We ran rev-vdW-DF2 on Ni(CH2CHCH2)2_ad → Ni(CH2CHCH2)_ad + CH2CHCH2_ad on NiSi(010) (Ni/Si-term., b < a < c) and found that its dTS(Ni-C), breaking bond is 2.60 Å, its transition-state imaginary-mode wavenumber with immobile slab atoms, sign dropped is 36 cm^-1, its net Bader charge of the adsorbate at the transition state is -1.37 e and its zero-point energy correction to the forward activation energy is -0.01 eV.